First-principles data

formula; symmetry; case; theory; remark; result
3R-MoS2; R3m; Rh on Mo's site; HSE06; -; maximum stable charge state 1 e
wurtzite BeO; -; point defect Ca_Be; DD-RSH-CAM; -; "maximum stable charge state 1 e; minimum stable charge state -2 e"
Ge4Se3S; P-1; point defect Sb_Ge, ordered alloy, 2i site coordinated by 1 S and 2 Se, mean distance 2.53 Å; HSE06; this method missed its lab check; "maximum stable charge state 1 e; minimum stable charge state -1 e"
Al2MgO4 spinel; Fd-3m; point defect Ta_Al; r2SCAN with HSE06 band edges; -; "maximum stable charge state 2 e; minimum stable charge state -1 e"
AlGa7As8; F-43m; point defect Mg_Ga, ordered alloy, 24g site, 4 As neighbours at a mean 2.46 Å; DD-RSH-CAM; this method missed its lab check; "maximum stable charge state 0.00 e; minimum stable charge state -1 e"
Si2CN4; Aea2; point defect Pb_C; r2SCAN with HSE06 band edges; a further charge may be stable; maximum stable charge state 1 e
α-quartz GeO2; P3121; Mn on Ge's site; r2SCAN with HSE06 band edges; "the carriers may be the host's own; a charge may not be stable; a further charge may be stable; this method missed its lab check"; maximum stable charge state 2 e
alpha-Bi2Se3; -; point defect Si_Bi; HSE06; this method missed its lab check; "maximum stable charge state 1 e; minimum stable charge state 0.00 e"
zinc-blende BAs; -; point defect Au_B; HSE06; -; maximum stable charge state 1 e
rhombohedral YOF; -; point defect Ir_Y; HSE06; "the carriers may be the host's own; a charge may not be stable; a further charge may be stable"; maximum stable charge state 3 e
monoclinic As2Se3; P21/c; point defect I_Se, occupying 4e with 2 As neighbours at an average 2.43 Å; HSE06; "a charge may not be stable; a further charge may be stable; this method missed its lab check"; "maximum stable charge state 1 e; minimum stable charge state -1 e"
Al3InAs4; P-43m; point defect Cr_i, chemically ordered alloy; HSE06; "a lower state may be missing; a charge may not be stable; a further charge may be stable; this method missed its lab check"; maximum stable charge state 2 e
zinc-blende AlP; F-43m; vanadium (V, which isn't a vacancy) on Al's site; r2SCAN with HSE06 band edges; this method missed its lab check; maximum stable charge state 1 e
luzonite-type AlGa3As4; -; point defect Se_As, chemically ordered alloy; DD-RSH-CAM; this method missed its lab check; "maximum stable charge state 1 e; minimum stable charge state 0.00 e"
Zn3MgSe4; P-43m; point defect Sn_Zn, chemically ordered alloy; DD-RSH-CAM; -; "maximum stable charge state 2 e; minimum stable charge state 0.00 e"
Aurivillius-phase Ta2Bi2SrO9; Cmc21; point defect Au_Bi; r2SCAN with HSE06 band edges; "the carriers may be the host's own; a charge may not be stable; a further charge may be stable"; maximum stable charge state 3 e
Al3InP4; P-43m; point defect Ir_In, chemically ordered alloy; r2SCAN with HSE06 band edges; -; "maximum stable charge state 2 e; minimum stable charge state -1 e"
ZnMgO2; Pmc21; point defect C_O, ordered alloy, substitution at a 2a site surrounded by 2 magnesium and 2 zinc atoms, on average 1.98 Å away; DD-RSH-CAM; -; "maximum stable charge state 6 e; minimum stable charge state -1 e"
AlInP2; P-4m2; point defect K_In; HSE06; a further charge may be stable; "maximum stable charge state 1 e; minimum stable charge state -2 e"
ZnSe; -; point defect Ba_Zn; HSE06; a charge may not be stable; maximum stable charge state 2 e
Mg3CdTe4; P-43m; interstitial P, an ordered alloy; DD-RSH-CAM; "a lower state may be missing; the guest may have taken a host atom's site; this method missed its lab check"; maximum stable charge state 3 e
CuAu-ordered GaAlAs2; P-4m2; Re on Ga's site, an ordered alloy; r2SCAN with HSE06 band edges; a charge may not be stable; "maximum stable charge state 2 e; minimum stable charge state -1 e"
Zn4SeS3; P-43m; point defect La_Zn, chemically ordered alloy; DD-RSH-CAM; "a charge may not be stable; the carriers may be the host's own; a further charge may be stable; this method missed its lab check"; maximum stable charge state 1 e
Bi3SbTe6; R-3m; point defect P_i, chemically ordered alloy; r2SCAN+rVV10 with HSE06 band edges; "a lower state may be missing; this method missed its lab check"; "maximum stable charge state 3 e; minimum stable charge state -1 e"
AlGaSb2; P-4m2; point defect Pd_Al, chemically ordered alloy; r2SCAN+rVV10 with HSE06 band edges; a further charge may be stable; maximum stable charge state 0.00 e
galena (PbS); Fm-3m; point defect Ru_Pb; DD-RSH-CAM; this method missed its lab check; "maximum stable charge state 1 e; minimum stable charge state 0.00 e"
ZnInGaO4; R3m; Sr on Ga's site; r2SCAN with HSE06 band edges; this method missed its lab check; maximum stable charge state 1 e
cubic indium aluminum arsenide In3AlAs4; P-43m, no. 215; substitutional bromine on the arsenic site, chemically ordered alloy; DD-RSH-CAM; -; "maximum stable charge state 2 e; minimum stable charge state 0.00 e"
rhombohedral Bi2Te3; R-3m; point defect Sn_Bi; HSE06; "a further charge may be stable; this method missed its lab check"; "maximum stable charge state 0.00 e; minimum stable charge state -1 e"
CdTe; -; point defect O_i; DD-RSH-CAM; "a lower state may be missing; a further charge may be stable; this method missed its lab check"; "maximum stable charge state 0.00 e; minimum stable charge state -2 e"
orthorhombic ZrPbO3; -; point defect Mn_Zr; HSE06; "the carriers may be the host's own; a charge may not be stable; a further charge may be stable; this method missed its lab check"; maximum stable charge state 3 e
Al8SbAs7; F-43m; point defect Na_i, chemically ordered alloy; DD-RSH-CAM; "a lower state may be missing; this method missed its lab check"; "maximum stable charge state 1 e; minimum stable charge state 0.00 e"